compound  symmetry  case  functional  remark  electron affinity [eV]  lab value
boron nitride  -  Ge_B in a sheet, 1 out of 16  DFT-r2SCAN  doubtful  3.88  -
RbLuSe2  R-3m  (11-20) surface, 8.3 Å film  DFT-PBEsol  -  2.38  -
ordered In0.5Ga0.5S0.5Se0.5  R3m  two-dimensional crystal, 1-layer  rev-vdW-DF2  doubtful  4.79  -
PtSe4Sn  P2/m  two-dimensional crystal, 2-layer  r²SCAN+rVV10  -  4.77  -
rock salt barium selenide (110) surface  Fm-3m  film thickness 9.3 Å  DFT-r2SCAN  -  1.77  BaSe (cubic, Fm-3m): electron affinity 0.95 eV (298 K)
ferroelectric LiTaO3  R3c  (11-20) surface, 10.4 Å film  DFT-PBE  -  3.19  -
corundum-type gallium oxide (10-11) surface  -  film thickness 8.3 Å  DFT-PBEsol  -  5.42  Ga2O3 (C2/m): electron affinity 4 eV (approximate)
lithium antimonide (110) surface  Fm-3m  film thickness 9.3 Å  HSEsol  -  2.71  Li3Sb (hexagonal, P63/mmc): electron affinity 2.9 eV (n-type photocathode)